At the DFT (r2SCAN) level, monoclinic Cl2 Pb3 Se2 (C2/m, monoclinic) shows a r2SCAN band gap without spin-orbit coupling of 1.56 eV.